Simulation summary

We ran MS1 on CrIr₃ intermetallic (P2/m, No. 10) (remark: not the ground state) and found that its near-Fermi-level density of states (DOS, window half-width ≈ 0.4 eV) is 0.750 states/eV per atom and its maximum atom-resolved spin moment is 1.992 Bohr magnetons. We ran optPBE-vdW on Hf₂ScCu₃Al₆ intermetallic (C2/m, No. 12) and found that its near-Fermi-level density of states (DOS, window half-width ≈ 0.4 eV) is 0.416 states/eV per atom and its ΔE_mix vs. P4/mmm HfCuAl₂ and P4/mmm ScCuAl₂ is -3.341 meV atom⁻¹. We ran HSE on Ga₂AlN₂As (P3m1, No. 156) (lattice fixed to that of Ga₂AlN₂P) and found that its near-Fermi-level density of states (DOS, window half-width ≈ 0.4 eV) is 0.077 states/eV per atom. When Sr₂PtI (strontium platinum iodide) (P2₁/m, No. 11) is calculated with OFR2, the near-Fermi-level density of states (DOS, window half-width ≈ 0.4 eV) is 0.409 states/eV per atom. When CuS (copper sulfide) (P4₂/mmc, No. 131) is calculated with GGA-PBEsol, the near-Fermi-level density of states (DOS, window half-width ≈ 0.4 eV) is 0.388 states/eV per atom and the max. Γ phonon freq. (computed cell) is 350.2 cm^-1. We ran HISS on Ta₂Nb₂NiPd intermetallic (P4mm, No. 99) and found that its near-Fermi-level density of states (DOS, window half-width ≈ 0.4 eV) is 0.609 states/eV per atom and its ΔE_mix vs. P4/nmm TaNbPd and P4/nmm TaNbNi is 5.438 meV atom⁻¹. We ran HSE12s on LuPd₂Ag intermetallic (C2/m, No. 12) and found that its near-Fermi-level density of states (DOS, window half-width ≈ 0.4 eV) is 0.261 states/eV per atom. We ran rev-vdW-DF2 on Cd₂TaAlB₈ (cadmium tantalum aluminum boride) (P6/mmm, No. 191) (lattice fixed to that of Mg₂TaAlB₈) and found that its near-Fermi-level density of states (DOS, window half-width ≈ 0.4 eV) is 0.161 states/eV per atom. When CaAg2Se4 (I41/a) is calculated with DFT-LDA, the near-Fermi-level density of states (DOS, window half-width ≈ 0.4 eV) is 0.344 states/eV per atom. When Nb₄W intermetallic (P1̄, No. 2) is calculated with HSE12s, the near-Fermi-level density of states (DOS, window half-width ≈ 0.4 eV) is 0.990 states/eV per atom. When Rh2PdAuNi4Ge4 (I4mm) is calculated with GGA-PBEsol, the near-Fermi-level density of states (DOS, window half-width ≈ 0.4 eV) is 0.311 states/eV per atom, the Hill-averaged shear modulus GH is 54.17 GPa, the isotropic Young's modulus in the Voigt–Reuss–Hill (VRH) scheme is 148.9 GPa, the max. Γ phonon freq. (computed cell) is 316.6 cm^-1, the ΔE_mix vs. P4mm RhPdNi₂Ge₂ and P4mm RhAuNi₂Ge₂ is -5.473 meV atom⁻¹ and the Poisson's ratio (Hill) is 0.374. When YAg intermetallic (Pm3̄m, No. 221) is calculated with GGA-PBEsol, the near-Fermi-level density of states (DOS, window half-width ≈ 0.4 eV) is 0.807 states/eV per atom. We ran r²SCAN on Ir₆Cd₃AlGa₂ intermetallic (Cmmm, No. 65) and found that its near-Fermi-level density of states (DOS, window half-width ≈ 0.4 eV) is 0.367 states/eV per atom, its max. Γ phonon freq. (computed cell) is 332.5 cm^-1 and its ΔE_mix vs. P4/mmm Ir₂CdAl and P4/mmm Ir₂CdGa is 1.051 meV atom⁻¹. We ran HSE on LaNiSi (Fdd2) and found that its near-Fermi-level density of states (DOS, window half-width ≈ 0.4 eV) is 0.553 states/eV per atom. When Y2SbSe (C2/m) is calculated with OFR2, the near-Fermi-level density of states (DOS, window half-width ≈ 0.4 eV) is 0.378 states/eV per atom. We ran r²SCAN on Ba₂Ag₂S₃O (Fmmm, No. 69) and found that its near-Fermi-level density of states (DOS, window half-width ≈ 0.4 eV) is 0.326 states/eV per atom and its max. Γ phonon freq. (computed cell) is 372.8 cm^-1.